| crystal | space group | case | method | remark | surface energy [J/m²] |
|---|---|---|---|---|---|
| Zr2Sn | Pnma | (100) surface, 5.9 Å film | HISS | doubtful: it includes the strain energy of another functional's geometry | 1.71 |
| Ga3Co2Ti3 | P-62m | (10-10) slab, 22.8 Å film | DFT (PBEsol) | - | 2.51 |
| AgNaF2 | C2/m | (100) slab, 5.4 Å film | hybrid DFT (HSE06) | - | 0.16 |
| Nb2Y2C3 | C2/m | (001) slab, 10.9 Å film | DFT (r2SCAN) | - | 1.75 |
| Cd2MgS3 | Immm | (001) slab, 11.3 Å film | rev-vdW-DF2 | doubtful: it includes the strain energy of another functional's geometry | 0.82 |
| Pd3Mo2 | I4/mmm | (110) slab, 7.7 Å film | DFT (r2SCAN) | - | 2.22 |
| Ti2MoC3 | Pnma | (001) surface, 9.1 Å film | hybrid DFT (HSE06) | doubtful: it includes the strain energy of another functional's geometry | 3.49 |
| Ca2O2Cl3 | C2/m | (010) slab, 6.0 Å film | DFT (r2SCAN) | - | 0.46 |
| Ni3CoRu2 | P3m1 | (11-20) slab, 6.5 Å film | PET-OMat-S (machine-learned potential) | - | 2.46 |
| LuAu4 | I4/m | (101) surface, 10.5 Å film | DFT-LDA | doubtful: it includes the strain energy of another functional's geometry | 1.68 |
| NbScC2 | P6_3/mmc | (11-20) slab, 4.8 Å film | DFT (PBEsol) | - | 2.99 |
| Ni2Pd | P-3m1 | (10-10) slab, 4.5 Å film | vdW-DF2 | doubtful: it includes the strain energy of another functional's geometry | 1.23 |